Calculated properties

## As1 Pt5 Tl1 (space group No. 123)
r²SCAN results
energy of formation: -0.18 eV/atom

## Pb3V2O8 (space group P21/c)
r2SCAN+rVV10 results
energy of formation: -2.11 eV/atom
experimental value: formation enthalpy = -2374 kJ/mol (298 K)

## BaAgO2 (space group P42/mmc)
r²SCAN results
energy of formation: -1.57 eV/atom

## Nb3 O10 Pb2 Tl1 (space group No. 26)
r²SCAN results
energy of formation: -2.35 eV/atom

## Cl3 Zr1 (space group No. 193)
r2SCAN+rVV10 results
energy of formation: -2.10 eV/atom
experimental value: Cl3 Zr1 (phase not stated): formation enthalpy = -179 kcal/mol, or -1.94 eV/atom (single crystal, 298.15 K)

## B1 Br1 O3 Pb2 (space group No. 150)
r²SCAN results
energy of formation: -1.79 eV/atom

## Se4 Ta2 Tl1 (space group No. 44)
r²SCAN results
energy of formation: -0.89 eV/atom

## Al3BS6 (space group Cm)
r²SCAN results
energy of formation: -0.94 eV/atom

## Cd1 In4 S1 Sb4 (space group No. 160)
r2SCAN+rVV10 results
energy of formation: -0.28 eV/atom

## HgTe2O5 (space group P21)
r2SCAN+rVV10 results
energy of formation: -0.90 eV/atom

## As1 Sn1 Ti2 (space group No. 187)
r²SCAN results
energy of formation: -0.58 eV/atom

## B1 Be1 N2 Na1 (space group No. 46)
r²SCAN results
energy of formation: -0.99 eV/atom

## As1 Hg2 I1 (space group No. 51)
r2SCAN+D4 results
energy of formation: -0.17 eV/atom

## K1 P3 Si2 (space group No. 115)
r²SCAN results
energy of formation: -0.30 eV/atom

## Au1 Rb1 Te1 (space group No. 187)
r2SCAN+rVV10 results
energy of formation: -0.73 eV/atom

## Au2 Hf1 Zn1 (space group No. 123)
r²SCAN results
energy of formation: -0.39 eV/atom

## Cd1 Hg1 Mg1 (space group No. 62)
r²SCAN results
energy of formation: -0.12 eV/atom

## Ca2 Sb1 Te4 Tl1 (space group No. 65)
r2SCAN+rVV10 results
energy of formation: -1.07 eV/atom

## In2 S4 Zn1 (space group No. 11)
r2SCAN+rVV10 results
energy of formation: -0.83 eV/atom

## Ni1 P1 S4 (space group No. 132)
r²SCAN results
energy of formation: -0.26 eV/atom

## K1 Nb1 O6 W1 (space group No. 8)
r²SCAN results
energy of formation: -2.56 eV/atom

## Be1 C4 Sc3 (space group No. 71)
GGA-PBEsol results
energy of formation: -0.47 eV/atom

## Bi1 O1 Rb1 Se1 (space group No. 129)
HSE results
energy of formation: -0.99 eV/atom

## Mo5 Ni3 P4 (space group No. 6)
r²SCAN results
energy of formation: -0.47 eV/atom